compound	space group	case	theory	remark	result
AuAgSn4	P2/m, #10	-	DFT-PBEsol	-	density of states within about 0.2 eV of the Fermi energy 0.448 states/eV per atom; Hill shear modulus 5.52 GPa; Young's modulus (Voigt–Reuss–Hill average) 16.13 GPa; VRH Poisson's ratio 0.462; polycrystalline longitudinal sound velocity 2.997 km s⁻¹; isotropic aggregate VS 0.796 km s⁻¹
PtCl2Br2	P2/m, #10	-	DFT (LDA)	without LO-TO splitting	highest-frequency Γ mode without LO–TO splitting 329 cm^-1
Mg4AsSe2Cl	I4/mmm	-	DFT-r2SCAN	-	formation energy per atom -1.32 eV per atom
Hg5S4Se	I4/mmm, #139	-	r2SCAN+rVV10	-	density of states within about 0.2 eV of the Fermi energy 0.406 states/eV per atom
Mn2P (dimanganese phosphide)	I4/mcm, #140	+1.2% shear strain between [001] and [110]	optB86b-vdW	-	density of states within about 0.2 eV of the Fermi energy 1.206 states/eV per atom; strain energy Es 0.461 meV/atom; shearing stress (τ) 1.131 GPa
B6PAs3Sb2	P3m1, #156	-	DFT (LDA)	doubtful: it includes the strain energy of another functional's geometry	formation energy per atom 0.13 eV per atom
AuAg	P-6m2	-	PET-OMAD-S (machine-learned potential)	-	lowest zone-center optical phonon frequency (negative if imaginary) 114.2 cm^-1
WV3N4	Pmm2, #25	on the lattice of WMo3N4	DFT-r2SCAN	-	average nearest-neighbor distance 2.170 Å; average nearest-neighbor distance at the 6-coordinate V site 2.185 Å
Ta2Fe3Mn	R-3m	-	DFT-HSE06	-	formation energy per atom 0.11 eV per atom
Hg3SSe2	P3m1, #156	-0.8% uniaxial strain along [11-20]	PET-MAD-S 1.6 (machine-learned potential)	without LO-TO splitting	highest-frequency Γ mode without LO–TO splitting 261 cm^-1
CaCd2Zn2Te5	Imm2, #44	-	HISS	-	calculated minimum direct energy gap 2.235 eV
MgTi2Cr	P4/mmm, #123	on the lattice of MgTi2Mo	N12	-	lowest zone-center optical phonon frequency (negative if imaginary) 101.9 cm^-1
BeZnTe2	P-4m2, #115	+1.5% uniaxial strain along [001]	DFT-r2SCAN	-	V/N 25.7 Å^3/atom
Ga5P4Sb	R3m	at 1.5 GPa	GFN1-xTB (tight binding)	-	V/N 23.2 Å^3/atom
Hg5S3SeTe	R3m	-	DFT-r2SCAN	-	V/N 28.5 Å^3/atom
ScZr2Al	I-4m2, #119	-	DFT-r2SCAN	-	a-axis lattice constant 4.308 Å; unit-cell edge length c 9.102 Å; D_calc 5.002 g cm⁻³; average nearest-neighbor distance 3.046 Å